DFT-r2SCAN gives PdMg₂AcSi (I4/mmm) a heat of formation of -0.6 eV atom⁻¹.

DFT-PBE predicts that the B-doped Pt Σ5(310) grain boundary has a grain boundary energy (GBE) of 0.335 J/m², an embrittling potency ΔE_emb of 0.086 eV per solute, an energy of segregation of the least tightly bound solute of -0.878 eV and a grain boundary expansion of 0.623 Å.

HSE06 multiphonon and radiative capture in SRH statistics predicts that Hg in 1000 nm of Ga17In19N36, doped to 1e18 cm⁻³ has a log10 of the Shockley–Read–Hall lifetime of -8.50 s.

DFT-r2SCAN predicts that the (001) surface of Cs4Zr6SbTe11 (Pm) has a surface energy γ of 0.2 J/m².

DFT-r2SCAN gives the (10-10) surface of RaRh (P63/mmc) a surface energy γ of 0.5 J/m².

DFT-r2SCAN gives a (100) slab of ThAcB₂C₂ (C2/m) an E_vac − EF of 2.5 eV.

DFT-r2SCAN gives Al₂PtSr (Cmcm) a heat of formation of -0.9 eV atom⁻¹.

DFT-PBE gives a (010) slab of RuLa₃ (Pnma) an E_vac − EF of 2.5 eV.

VASP (RPBE) gives Au₃Pd/Pd/Pt(111) at 150 °C a lowest second-layer exchange energy of 0.28 eV, an energy change upon adsorption of CO of -0.926 eV, a M-CO stretch of top-site CO of 410 cm^-1 and a ν(C–O) of atop CO of 2070 cm^-1.

VASP (PBEsol with hybrid band edges) gives magnesium-doped CuScO₂ with a dopant concentration of 10^19.85 cm⁻³, grown at 835 °C and a hydrogen partial pressure of 10^0 bar with anion and copper shares of 1 and 0 respectively (remark: hydrogen from H2 or its compound with the anion, whichever gives it the lower chemical potential) a common logarithm of the number of holes per cubic centimeter of 16.36 and a thermodynamic supersaturation of -0.289 eV.

HSE (33% exact exchange) defect energies with mass action predicts that CuGaS₂ doped to 10^19.3 cm⁻³ with beryllium and prepared at a growth temperature of 925 °C, a copper share of 1 and an anion share of 1 (remark: in holes, at the solubility limit) has a log₁₀(doping limit/cm⁻³) of 19.88.

DFT-r2SCAN predicts that tetrapotassium orthosilicate (P4̄2₁c) has a calculated E_gap of 4.0 eV.

DFT-PBE predicts that half-Heusler BiPtMn has a net magnetic moment μ of 1.4 μB per atom.

r2SCAN+rVV10 predicts that Cs3OCl (Pnma) has a ρ of 4.50 g/cm³, a formation energy with respect to competing phases of -18 meV atom⁻¹ and a cohesion energy of 2.97 eV atom⁻¹.

DFT-HSE06 gives SnMgNa₂ (P6₃/mmc) a calculated smallest direct gap of 0.54 eV.

DFT-PBE predicts that a (110) slab of BePt (Pm3̄m) has an E_vac − EF of 5.4 eV.

Our DFT code (PBEsol) gives HfO2: polar orthorhombic HfO2 with 1 La and 2 O added, and 1 Hf removed, in charge state −1, structure 03c1c4 an E − E_initial of -0.31 eV.

DFT-r2SCAN gives ThIrP (P63/mmc) a heat of formation of -1.4 eV atom⁻¹.

TASK predicts that GaZn₂Se₃Br (P1) has a TASK-calculated energy separation between the lowest direct gap and the fundamental gap of 0.00 eV.

learned potential, on a structure that it relaxed and DFT didn't gives the (001) surface of Tm2Ni4ZnIn (Pmm2) a MLIP adsorption energy of S (MLIP-relaxed structure, no DFT relaxation) of -2.57 eV.

ΔSCF with PBEsol gives cerium-doped {Lu₁₀Y₂}[Sc₈](Al₁₂)O₄₈ garnet an emission energy of 2.586 eV.

r2SCAN+rVV10 gives SnNb₂TiH₂ (Ama2) a ρ of 7.60 g/cm³, a formation energy with respect to competing phases of 19 meV atom⁻¹, a cohesion energy of 4.83 eV atom⁻¹ and a total DOS at the Fermi energy of 0.32 per eV per atom.

DFT-r2SCAN predicts that EuRh6Sb4 (P-6m2) has a ρ of 10.37 g/cm³, a formation energy with respect to competing phases of -34 meV atom⁻¹, a cohesion energy of 4.72 eV atom⁻¹ and a total DOS at the Fermi energy of 0.66 per eV per atom.

DD-RSH-CAM with spin-orbit coupling gives NaSbAsF₇ (P1) a calculated difference between the lowest direct and fundamental band gaps (E_dir − Eg) in DD-RSH-CAM of 0.27 eV.

DFT-PBEsol gives AlGaP2 on GaAs at −1% strain, cation first a magnitude of the barrier strain of 2.74 %.

Our DFT code (r2SCAN) predicts that Sn in Ge(001) at −2% strain under Br at Δμ = −0.3 eV has a γ_surf of 0.532 J/m², an averaged surface stress of -0.135 N/m, a separation from the nearest phase boundary of 0.48 eV and an E_seg of -0.387 eV.

Our DFT code (PBE-D3) predicts that SiEt3(SMe), 300 °C has a transition state energy ETS on the oxide surface of 0.96 eV, a ΔE_rxn on oxide of -0.59 eV and a log₁₀ of the selectivity S for oxide of -0.83.

HSE (33% exchange) defect energies with mass action gives ZnTe–CdTe mixed crystal with 3% CdTe and As impurities at a density of 10^20 cm⁻³ (growth conditions: 1000 °C, anion share 0.25) a common logarithm of the number of holes per cubic centimeter of 19.91, a compensating charge density (log10 of the value in cm⁻³) of 19.07 and a thermodynamic supersaturation of 0.116 eV.

DFT-r2SCAN predicts that the (01-12) surface of Th3CN2 (P-3m1) has an E_vac − EF of 2.1 eV.

DFT-r2SCAN gives pyrite-type zinc disulfide an average volume per atom of 18 Å³/atom.

DFT-PBE predicts that Ni₃La₂ (P3̄m1) has a ρ of 6.49 g/cm³, a formation energy with respect to competing phases of 88 meV atom⁻¹, a cohesion energy of 4.79 eV atom⁻¹ and a total DOS at the Fermi energy of 0.93 per eV per atom.

Our DFT code (LDA, rigid bands) predicts that H|Si1Ge1|CH3 at −2.5% strain with 12×10¹² electrons per cm² has a Stark-induced change in the band gap of -59 meV, a gate voltage of 2.00 V and a capacitive equivalent thickness of 1.68 nm.